{"formula": "SrLaAg2", "sg": "P4/mmm, No. 123", "xc": "r2SCAN meta-GGA", "resistivity–mean free path product along the worst axis [×10⁻¹⁶ Ω m²]": 18.9}
{"formula": "NiTe", "sg": "R3m", "xc": "r2SCAN meta-GGA", "resistivity–mean free path product along the worst axis [×10⁻¹⁶ Ω m²]": 26.8}
{"formula": "Ti2Ta2NbC5", "sg": "R3m, No. 160", "xc": "r2SCAN meta-GGA", "resistivity–mean free path product along the worst axis [×10⁻¹⁶ Ω m²]": 12.4}
{"formula": "RhSbTe", "sg": "P21/c, No. 14", "xc": "r2SCAN meta-GGA", "resistivity–mean free path product along the worst axis [×10⁻¹⁶ Ω m²]": 121}
{"formula": "BaSn3As3", "sg": "R-3", "xc": "r2SCAN+rVV10", "resistivity–mean free path product along the worst axis [×10⁻¹⁶ Ω m²]": 486}
{"formula": "CaSc5In3", "sg": "P63/mcm, No. 193", "xc": "r2SCAN meta-GGA", "resistivity–mean free path product along the worst axis [×10⁻¹⁶ Ω m²]": 53.3, "degree of spin polarization of the current [%]": 22}
{"formula": "SrPd2ZnGa", "sg": "I-4m2, No. 119", "xc": "r2SCAN meta-GGA", "resistivity–mean free path product along the worst axis [×10⁻¹⁶ Ω m²]": 22.9}
{"formula": "Na8AuHg2", "sg": "C2/m", "xc": "r2SCAN meta-GGA", "resistivity–mean free path product along the worst axis [×10⁻¹⁶ Ω m²]": 23.4}